Simulation summary

| crystal | symmetry | functional | result |
|---|---|---|---|
| Na₆MnS₄ | P6₃mc, hexagonal | DFT-r2SCAN | largest site-resolved magnetic moment 4.12 μB; magnetization 0.00 T; FM stabilisation energy against the most favourable competing order -1 meV per magnetic atom |
| Mn₇SiO₁₂ | P4₂/nmc, tetragonal | r²SCAN+U | largest site-resolved magnetic moment 4.35 μB; magnetization 1.61 T; FM stabilisation energy against the most favourable competing order 19 meV per magnetic atom |
| nickelic oxide | R-3c, rhombohedral | r²SCAN+U | largest site-resolved magnetic moment 1.17 μB; magnetization 0.51 T; Fermi-level spin polarization magnitude 100 % |
| CuPt₃O₆ | Cmmm, orthorhombic | DFT-r2SCAN | largest site-resolved magnetic moment 0.58 μB; magnetization 0.09 T; Fermi-level spin polarization magnitude 45 % |